Simulation summary

Formula, System, Method, Remark, Energy change on moving the solute from its most stable bulk Rh site to the most stable segregation site (negative if bound) [eV]
H at the Σ9 (114)[1-10] symmetric tilt grain boundary in fcc Rh, areal solute density 0.82 atoms/nm², DFT (r2SCAN), this method missed its lab check, -0.21